Calculated properties

According to r2SCAN+rVV10, C7H6CoN4 [C2/c] has an elastic stiffness constant C46 of 0.0 GPa.

According to DFT-r2SCAN, SrAg8Al4 [I4/mmm] has an elastic stiffness constant C11 of 158 GPa, an elastic stiffness constant C12 of 56.4 GPa, an elastic stiffness constant C13 of 53.3 GPa, an elastic stiffness constant C33 of 154 GPa, an elastic stiffness constant C44 of 19.7 GPa and an elastic stiffness constant C66 of 29.3 GPa.

According to r2SCAN+rVV10, C16H26Cu2N4O12 [P-1] has an elastic stiffness constant C45 of 4.0 GPa, an elastic stiffness constant C46 of -2.0 GPa and an elastic stiffness constant C56 of 6.9 GPa.

At the DFT-r2SCAN level, CaFe3Si2 [P63/mmc] shows an elastic stiffness constant C11 of 224 GPa, an elastic stiffness constant C12 of 93.2 GPa, an elastic stiffness constant C13 of 29.3 GPa, an elastic stiffness constant C33 of 151 GPa and an elastic stiffness constant C44 of 52.2 GPa.

At the DFT-r2SCAN level, Bi2MgO5 [Cmcm] shows an elastic stiffness constant C11 of 217 GPa, an elastic stiffness constant C12 of 76.8 GPa, an elastic stiffness constant C13 of 62.9 GPa, an elastic stiffness constant C22 of 150 GPa, an elastic stiffness constant C23 of 72.0 GPa and an elastic stiffness constant C33 of 172 GPa.

According to DFT-r2SCAN, SrNiRh [Imma] has an elastic stiffness constant C11 of 148 GPa, an elastic stiffness constant C12 of 67.9 GPa, an elastic stiffness constant C13 of 76.6 GPa, an elastic stiffness constant C22 of 157 GPa, an elastic stiffness constant C23 of 70.4 GPa and an elastic stiffness constant C33 of 143 GPa.

At the DFT-r2SCAN level, Ag2PtF8 [C2/m] shows an elastic stiffness constant C11 of 123 GPa, an elastic stiffness constant C12 of 21.6 GPa, an elastic stiffness constant C13 of 26.5 GPa, an elastic stiffness constant C22 of 88.5 GPa, an elastic stiffness constant C23 of 41.5 GPa and an elastic stiffness constant C33 of 69.1 GPa.

According to DFT-r2SCAN, Ag2ZnIn2S5 [Cm] has an elastic stiffness constant C46 of -4.5 GPa.

At the r2SCAN+rVV10 level, C10H11CrNO2 [P21/m] shows an elastic stiffness constant C11 of 16.8 GPa, an elastic stiffness constant C12 of 7.9 GPa, an elastic stiffness constant C13 of 10.9 GPa, an elastic stiffness constant C22 of 20.8 GPa, an elastic stiffness constant C23 of 6.2 GPa and an elastic stiffness constant C33 of 27.7 GPa.

According to DFT-r2SCAN, Sr2IrSn2 [C2/m] has an elastic stiffness constant C11 of 67.5 GPa, an elastic stiffness constant C12 of 34.3 GPa, an elastic stiffness constant C13 of 36.4 GPa, an elastic stiffness constant C22 of 92.8 GPa, an elastic stiffness constant C23 of 39.1 GPa and an elastic stiffness constant C33 of 86.6 GPa.

According to r2SCAN+rVV10, PdPt5Se12 [C2/m] has an elastic stiffness constant C44 of 14.8 GPa, an elastic stiffness constant C55 of 14.5 GPa, an elastic stiffness constant C66 of 48.9 GPa, an elastic stiffness constant C15 of 5.8 GPa, an elastic stiffness constant C25 of -5.9 GPa and an elastic stiffness constant C35 of -0.1 GPa.

According to r2SCAN+U, BiWO4 [Cmcm] has an elastic stiffness constant C11 of 455 GPa, an elastic stiffness constant C12 of 78.1 GPa, an elastic stiffness constant C13 of 106 GPa, an elastic stiffness constant C22 of 188 GPa, an elastic stiffness constant C23 of 62.6 GPa and an elastic stiffness constant C33 of 213 GPa.